Calculated properties

r2SCAN meta-GGA predicts that Zr4SiGe7 [Cm] has a DOS within ~0.4 eV of EF of 0.292 states/eV per atom, a GH of 81.60 GPa, an aggregate Young's modulus Y (VRH) of 198.9 GPa, a ZrSi₂–ZrGe₂ mixing energy (Cmcm endmembers as reference) of 5.839 meV per atom, an isotropic Poisson ratio (VRH) of 0.219 and a speed of sound (longitudinal, polycrystalline) of 5.729 km/s.
r2SCAN meta-GGA predicts that a neutral Pt-on-Pd antisite defect in MgPd₄Pt₄ [I4/mmm, No. 139] (supercell of 27 atoms) has a DOS within ~0.4 eV of EF of 0.962 states/eV per atom.
r2SCAN meta-GGA predicts that Zn substituting for Cu (next to 6 Au and 6 Cu) in Au4Cu5 [I4/mmm] (1 in 15) has a DOS within ~0.4 eV of EF of 0.244 states/eV per atom.
DFT-LDA predicts that LaO₆ScTi₂ [R3, No. 146] has a DOS within ~0.4 eV of EF of 0.574 states/eV per atom, a near-EF spin polarization of 51.66 % and a largest atomic spin magnetic moment of 0.908 μ_B.
r2SCAN meta-GGA gives CoCr₁₂Ru₃ [Fm3̄, No. 202] a DOS within ~0.4 eV of EF of 1.213 states/eV per atom and a Cr₃Ru–Cr₃Co mixing energy (Pm3̄n endmembers as reference) of 11.77 meV per atom.
TM gives Mo at the Ta position (site 5 of 7) in C₄Ta₇W [Pm, No. 6] (1 out of 14) a DOS within ~0.4 eV of EF of 0.343 states/eV per atom.
r2SCAN meta-GGA gives Mg at the In position in InLaNi [P31m, No. 157] (1 out of 9) a DOS within ~0.4 eV of EF of 0.695 states/eV per atom.
MGGAC predicts that Pb substituting for In (6-fold site) in InSe [Pmmn] (1 in 12) has a DOS within ~0.4 eV of EF of 0.139 states/eV per atom.